Computed values

V3Mo2Rh [P4/mmm], (110) surface, 8.6 Å film
functional: HSE
calculated band gap: 0.00 eV

Ru3Co2Ni2 [Cm], (010) surface, 5.1 Å film
functional: r²SCAN
calculated band gap: 0.00 eV

tetragonal In2GaAs2Sb [I-4m2]
functional: HSEsol
calculated band gap: 0.17 eV

hexagonal TiS [P63/mmc]
functional: vdW-DF2
calculated band gap: 0.00 eV

Sc3CoZn2 [P4/mmm]
functional: HSE
calculated band gap: 0.00 eV

monoclinic ordered In0.5Ga0.5AlO3 [C2/c]
functional: HSE12s+SOC
calculated band gap: 3.89 eV

Ta2NbAl2, (100) thin film, about 14 Å thick (on the ordered crystal's own axes), with Ga for the outermost Al
functional: GGA-PBEsol
calculated band gap: 0.00 eV

orthorhombic Sr4Ag [Fdd2], (010) surface, 3.8 Å film
functional: HSE
calculated band gap: 0.00 eV